rhombohedral Mg3RuO6 (R-3) / r²SCAN / density 4.20 g/cm³ / energy above competing phases 59 meV/atom / cohesive energy 4.96 eV/atom / states at Fermi level 0.31 per eV per atom
trigonal Ca6N3I2F (P-3m1) / r²SCAN / density 3.81 g/cm³ / energy above competing phases 26 meV/atom / cohesive energy 4.17 eV/atom
monoclinic La2SnTe (C2/c) / r2SCAN+rVV10 / density 6.24 g/cm³ / energy above competing phases 11 meV/atom / cohesive energy 5.04 eV/atom / states at Fermi level 0.17 per eV per atom
Sr2MgTeO6 (C2/m) / r²SCAN / density 5.65 g/cm³ / energy above competing phases -64 meV/atom / cohesive energy 5.01 eV/atom
tetragonal CuMg2InSe4 (I-42m) / r2SCAN+rVV10 / density 4.49 g/cm³ / energy above competing phases 31 meV/atom / cohesive energy 3.63 eV/atom
HfNi4As2 (P42/mnm) / r²SCAN / density 10.26 g/cm³ / energy above competing phases 12 meV/atom / cohesive energy 4.89 eV/atom / states at Fermi level 0.84 per eV per atom
monoclinic C4H4N8 (P21/c) / r²SCAN / density 1.56 g/cm³ / energy above competing phases 279 meV/atom / cohesive energy 4.73 eV/atom
triclinic SrCaAl2Si2N6 (P1) / r²SCAN / density 3.71 g/cm³ / energy above competing phases 12 meV/atom / cohesive energy 5.58 eV/atom
tetragonal AgInSe2 / r²SCAN / density 5.63 g/cm³ / energy above competing phases -34 meV/atom / cohesive energy 3.12 eV/atom [experimental value: density 5.81 g/cm³ (chalcopyrite, X-ray), cohesive energy 3.122 eV per atom (mass spectrometry)]
orthorhombic ZrTi2Bi (Cmcm) / r²SCAN / density 7.86 g/cm³ / energy above competing phases -47 meV/atom / cohesive energy 4.65 eV/atom / states at Fermi level 0.53 per eV per atom
rhombohedral MgGeF6 (R-3) / r2SCAN+rVV10 / density 3.84 g/cm³ / energy above competing phases -117 meV/atom / cohesive energy 4.58 eV/atom
hexagonal Mg14ZnGa (P-6m2) / r²SCAN / density 2.32 g/cm³ / energy above competing phases 36 meV/atom / cohesive energy 1.78 eV/atom / states at Fermi level 0.36 per eV per atom
monoclinic MgSc2Te4 (C2/m) / rev-vdW-DF2 / density 5.17 g/cm³
Gd3MoO7 (P212121) / r2SCAN+U / density 7.63 g/cm³ / energy above competing phases 3 meV/atom
monoclinic Cu2ZnSiSe2S2 (C2) / r²SCAN / density 4.73 g/cm³ / energy above competing phases 10 meV/atom / cohesive energy 3.69 eV/atom
cubic MgCuAs (F-43m) / r²SCAN / density 5.35 g/cm³ / energy above competing phases 52 meV/atom / cohesive energy 3.22 eV/atom / states at Fermi level 0.02 per eV per atom
Zr2Ni7 (C2/m) / r²SCAN / density 8.66 g/cm³ / energy above competing phases -6 meV/atom / cohesive energy 5.29 eV/atom / states at Fermi level 0.791 per eV per atom
orthorhombic RbAuTe (Pmma) / r2SCAN+rVV10 / density 6.41 g/cm³ / energy above competing phases -52 meV/atom / cohesive energy 3.12 eV/atom
hexagonal YCuPb (P63mc) / r²SCAN / density 8.89 g/cm³ / energy above competing phases 21 meV/atom / cohesive energy 4.12 eV/atom / states at Fermi level 0.12 per eV per atom
monoclinic InAl3N4 (Cm) / r²SCAN / density 4.51 g/cm³ / energy above competing phases 86 meV/atom / cohesive energy 5.21 eV/atom
tetragonal LiSrN (P42/mmc) / r²SCAN / density 3.34 g/cm³ / energy above competing phases -15 meV/atom / cohesive energy 3.33 eV/atom
orthorhombic Cu3SiO4 (Cmme) / r²SCAN / density 4.68 g/cm³ / energy above competing phases 94 meV/atom / cohesive energy 4.89 eV/atom
trigonal BaIn2C2 (P-3m1) / r²SCAN / density 6.77 g/cm³ / energy above competing phases 912 meV/atom / cohesive energy 3.89 eV/atom
hexagonal BCl3 (P63/m) / rev-vdW-DF2 / density 1.92 g/cm³ / energy above competing phases -385 meV/atom [experimental value: BCl3 (hexagonal, P63): density 1.8 g/cm³ (calculated from crystal structure)]